According to r²SCAN, ScHf2N3 (space group P-3m1) has a polarization-dependent reflectance difference (633 nm) of 4 points and a redness minus yellowness (a* − b*) of -49.6. At the r²SCAN level, Ca$_{2}$La$_{3}$N$_{4}$ (space group #12) (wavelength: 633, thickness: 10) shows a polarization-dependent reflectance difference (633 nm) of 11 points. According to r²SCAN, La3SbSe2 (space group C2/m) has a polarization-dependent reflectance difference (633 nm) of 2 points, a ⟨ε$_{2}$^inter⟩ (λ = 800–2500 nm) of 4.7, a mean absorption cross section per unit volume of a small sphere in water at wavelengths from 700 to 1350 nm of 21.6 μm² per μm³ and a mean absorption cross section per unit volume of a small sphere in water at wavelengths from 400 to 700 nm of 12.6 μm² per μm³. According to r²SCAN, Y4As3S (space group I4/mmm) has a polarization-dependent reflectance difference (633 nm) of 0 points, a ⟨ε$_{2}$^inter⟩ (λ = 800–2500 nm) of 1.41, a mean absorption cross section per unit volume of a small sphere in water at wavelengths from 700 to 1350 nm of 13.8 μm² per μm³ and a mean absorption cross section per unit volume of a small sphere in water at wavelengths from 400 to 700 nm of 10.0 μm² per μm³.